Crystal; Case; Method; Remark; p-orbital spin population in the atom's PAW sphere [electrons]
GaN; silver replacing gallium, charge +1, spin 3/2, about C3v symmetry, nucleus: N with 4 Ga at 1.93 to 1.96 Å, 4.93 Å from the atom with the most spin, mean of 6 alike; DFT-HSE06; -; 0.025
monoclinic HfO2; niobium–strontium complex (Nb(Hf)–Sr(Hf)), charge 0, spin 1/2, about C1 symmetry, nucleus: O with 2 Hf at 2.03 to 2.09 Å, 1 O at 2.08 Å and 1 Sr at 2.37 Å, with the most spin; DFT-HSE06; this charge is never the stable one; 0.469